Compound	Space group	Case	Functional	Remark	ΔE_f [eV atom⁻¹]	experiment
orthorhombic silver indium disulfide	-	-	DFT-PBEsol	-	-0.43	-
AgGa3AsPSe2	P2, No. 3	P2 site ordering	PET-OMAD-S (machine-learned potential)	-	-0.37	-
SrGeN2O8	C2/m	-	MACE-MPA-0 (machine-learned potential)	-	-0.93	-
KHF2 (potassium acid fluoride)	P63/mmc, No. 194	-	DFT-HSE06	-	-2.36	KHF2 (I4/mcm): formation enthalpy -928.4 kJ/mol (298 K)
HfRuRhIn	P-43m, No. 215	-	WC	doubtful: it includes the strain energy of another functional's geometry	-0.66	-
Ba4C2N4Br2ICl	P1, No. 1	-	DFT-r2SCAN	-	-1.71	-
Cu2Sc2SiGeSe8	C2, No. 5	-	DFT-PBEsol	-	-0.66	-
CaAgGe	P63/mmc, No. 194	-	DFT-PBEsol	-	-0.46	-
Co2FePtNi4Pd4	P1, No. 1	-	DFT-HSE06	-	-0.32	-
In4Ga3P5Sb2	R3m	-	PET-OMat-S (machine-learned potential)	-	0.01	-
Sr2ZnBN3	P4/mmm, No. 123	-	DFT-HSE06	doubtful: it includes the strain energy of another functional's geometry	-0.56	-
MgCu3	Pmmn	-	TM	doubtful: it includes the strain energy of another functional's geometry	-0.01	-
Hf6GeSi	Pm-3	-	DFT-PBEsol	-	-0.28	-
Hf5AgIn4	P4/mmm, No. 123	-	DFT-HSE06	doubtful: it includes the strain energy of another functional's geometry	-0.17	-
UPt4Cd	F-43m, No. 216	-	DFT-PBEsol	not the ground state	-0.53	-
TaCuTe2	P21/m, No. 11	-	PET-OMat-S (machine-learned potential)	-	-0.24	-
Al3Cu4	I4/mmm, No. 139	-	DFT (LDA)	-	-0.18	-
C8H10INO	P-1, No. 2	-	r²SCAN+D3(BJ)	-	-0.26	-
ZrTa2Fe3	P4/mmm	-	DFT-HSE06	doubtful	0.06	-
LaIr3Ni2	P6/mmm, No. 191	-	DFT (LDA)	doubtful: it includes the strain energy of another functional's geometry	-0.37	-
Ba2NiLi3Si2	P3m1, No. 156	-	r²SCAN+rVV10	-	-0.29	-
Ba3Al2O6	I4/mmm	-	BLYP	doubtful: it includes the strain energy of another functional's geometry	-2.83	Ba3Al2O6 (Pa-3): formation enthalpy -845.58 kcal/mol (298 K)
PbSn2ZnTe4	Pmm2, No. 25	-	DFT-PBEsol	-	-0.23	-
Mo3Al4	I4/mmm, No. 139	-	SevenNet-l3i5 (machine-learned potential)	-	-0.20	-